Simulation summary

t-ZrO2 (001) slab in vacuum (P42/nmc, 6 cation layers), indexed on a 3.6 × 3.6 × 5.2 Å cell, at -3% biaxial strain, bare / HSE06 on r2SCAN+rVV10 geometries (remark: not checked against measurements) / E_surf (mean of both faces, relative to the equally strained crystal): 1.20 J/m² / energy above the unstrained bulk P21/c phase: 500.0 meV per cation / ΔE_bulk of the parent crystal at the same strain vs. the strain-free m-phase (P21/c): 197.4 meV per cation / magnitude of the vacuum-level step across the film: 0.00 eV
t-HfO2 (110) slab in vacuum (P42/nmc, 4 cation layers), indexed on a 3.6 × 3.6 × 5.2 Å cell, with 2 H2O taken up on each face per 26 Å² cell / LDA on r2SCAN+rVV10 geometries (remark: the same calculation in r2SCAN+rVV10 missed its lab check) / E_surf (mean of both faces, relative to the crystal and free H2O at 0 K): -0.68 J/m²
free-standing (100) slab of monoclinic (P21/c) Hf0.5Zr0.5O2 with 6 cation layers, Hf and Zr in alternate planes, at +3% biaxial strain, bare / HSE06 on r2SCAN+rVV10 geometries (remark: not checked against measurements) / E_surf (mean of both faces, relative to the equally strained crystal): 1.60 J/m² / energy above the unstrained bulk P21/c phase: 560.6 meV per cation / ΔE_bulk of the parent crystal at the same strain vs. the strain-free m-phase (P21/c): 76.6 meV per cation / magnitude of the vacuum-level step across the film: 0.00 eV
Mo3Al(100) surface [No. 223], outer planes as cut: Mo/AlMo2/Mo/AlMo2 at depths of 0.0/1.2/2.5/3.7 Å / rev-vdW-DF2 (remark: not checked against measurements) / E_surf (at mid-range chemical potentials): 3.25 J/m² / E_surf (Al-poor limit): 3.22 J/m² / E_surf (Al-rich limit): 3.28 J/m²
free-standing (001)-cut slab of Pbca TiO2 (brookite) containing 6 layers of metal atoms, indexed on a 9.2 × 5.4 × 5.1 Å cell, with 2 HCl taken up on each face per 50 Å² cell / r2SCAN on r2SCAN+rVV10 geometries (remark: not checked against measurements) / E_surf (mean of both faces, relative to the crystal and free HCl at 0 K): 0.36 J/m² / reaction energy per HCl taken up by the bare film (negative if exothermic): -1.233 eV
tungsten silicide (WSi2) [No. 139], (101)-oriented surface, outer planes as cut: Si/Si/W/Si at depths of 0.0/1.0/2.0/3.0 Å, axes: 3.2 × 3.2 × 7.9 Å / RPBE//rev-vdW-DF2 (remark: not checked against measurements) / E_surf (at mid-range chemical potentials): 2.39 J/m²
free-standing GeO2 in the rutile structure (P42/mnm, (101) slab, thickness = 6 cation layers), 2×1 cell, with 2 H2O taken up on each face per 46 Å² cell / r2SCAN+rVV10 (remark: this method missed its lab check) / E_surf (mean of both faces, relative to the crystal and free H2O at 0 K): 0.72 J/m² / reaction energy per H2O taken up by the bare film (negative if exothermic): -1.949 eV
a free-standing (100) film of 6 cation layers cut from rock salt (Fm-3m) AlN, bare / LDA on r2SCAN+rVV10 geometries (remark: not checked against measurements) / E_surf (mean of both faces): 1.71 J/m² / energy difference ΔE relative to the bulk P63mc wurtzite polymorph: 476.8 meV per cation / energy of the crystal that it was cut from relative to the bulk wurtzite (P63mc) phase: 188.1 meV per cation / magnitude of the vacuum-level step across the film: 0.01 eV
free-standing SnO2 in the rutile structure (P42/mnm, (110) slab, thickness = 8 cation layers), bare / one-shot HSE06 on r2SCAN+rVV10 orbitals and geometries (remark: not checked against measurements) / E_surf (mean of both faces): 1.24 J/m² / energy difference ΔE relative to the bulk tetragonal rutile (P42/mnm) phase: 208.3 meV per cation
β-Ga2O3 film (C2/m phase, (010) orientation, free-standing, 9 cation layers), indexed on a 12.2 × 3.0 × 5.8 Å cell, bare / PBEsol on r2SCAN+rVV10 geometries (remark: not checked against measurements) / E_surf (mean of both faces): 1.47 J/m² / energy relative to the bulk β (C2/m) phase: 351.2 meV per cation / magnitude of the vacuum-level step across the film: 0.00 eV
isolated MgO(110) slab of 5 cation planes built from the B1 (Fm-3m) phase, bare / r2SCAN on r2SCAN+rVV10 geometries (remark: not checked against measurements) / E_surf (mean of both faces): 2.54 J/m² / energy relative to the bulk rock salt (Fm-3m) phase: 785.6 meV per cation / magnitude of the vacuum-level step across the film: 0.00 eV
free-standing α-Al2O3(10-10) slab (corundum, R-3c) with 12 cation layers, indexed on a 4.8 × 4.8 × 13.0 Å cell, with 3 × (O replaced by 2 F) on each face per 62 Å² cell / LDA on r2SCAN+rVV10 geometries (remark: not checked against measurements) / E_surf (mean of both faces, relative to the crystal and free HF and H2O at 0 K): 0.51 J/m² / energy relative to the bulk α (corundum, R-3c) phase and free HF and H2O at 0 K: 81.7 meV per cation / E(products) − E(reactants) per O replaced by 2 F when the clean slab reacts with HF and liberates H2O: -2.674 eV / magnitude of the vacuum-level step across the film: 0.01 eV
TiN [Fm-3m], (331) surface, unreconstructed, vicinal to N-ended (111), lowest-energy edge termination in PBEsol at midway chemical potentials, whose least coordinated atom is N with 3 neighbours, with 0.67 fewer N atoms per period than the crystal and its terraces would have / PBEsol (remark: not checked against measurements) / E_surf (chemical potentials midway between the pure elements' limits): 3.20 J/m²
cobalt monosilicide (CoSi) [No. 198], (201)-oriented surface, outer planes as cut: Co/Co/Co/Si at depths of 0.0/0.4/0.6/0.8 Å / optB88-vdW//rev-vdW-DF2 (remark: not checked against measurements) / E_surf (at mid-range chemical potentials): 2.69 J/m²
pentamolybdenum trisilicide (Mo5Si3) [No. 140], (101)-oriented surface, outer planes as cut: Mo/MoSi/Mo/Si at depths of 0.0/0.1/0.2/0.5 Å, axes: 9.7 × 9.7 × 4.9 Å / r2SCAN+rVV10//rev-vdW-DF2 (remark: not checked against measurements) / E_surf (at mid-range chemical potentials): 3.32 J/m²
titanium trialuminide (Al3Ti) [No. 139], (213)-oriented surface, outer planes as cut: Al/Ti/Al/Al at depths of 0.0/0.4/0.7/1.1 Å, axes: 3.8 × 3.8 × 8.6 Å / rev-vdW-DF2 (remark: not checked against measurements) / E_surf (at mid-range chemical potentials): 2.00 J/m² / E_surf (Al-poor limit): 1.97 J/m² / E_surf (Al-rich limit): 2.03 J/m²
NiAl [Pm-3m], (4 4 -1) surface, unreconstructed, vicinal to (110), lowest-energy edge termination in PBEsol at midway chemical potentials, whose least coordinated atom is Al with 7 neighbours, with 0.5 more Al atoms per period than the crystal and its terraces would have / RPBE on rescaled PBEsol geometries (remark: not checked against measurements) / E_surf (chemical potentials midway between the pure elements' limits): 1.57 J/m²